First-principles data

* hexagonal Si2GeC (#186): SevenNet-0 (machine-learned potential) (remark: doubtful: it relaxed to a cell whose proportions differ from the given one's by over 8%) excess enthalpy over a mechanical mixture of P63mc SiC and P63mc SiGe 379.3 meV atom⁻¹
* Si4Ge3C (P3m1): SevenNet-l3i5 (machine-learned potential) (remark: doubtful: the cell and its end members may not have kept one structure) excess enthalpy over a mechanical mixture of P63mc SiC and P63mc SiGe 294.8 meV atom⁻¹
* trigonal Si4GeC3 (#156): AM05 (remark: doubtful: it includes the strain energy of another functional's geometry) excess enthalpy over a mechanical mixture of P63mc SiC and P63mc SiGe 243.4 meV atom⁻¹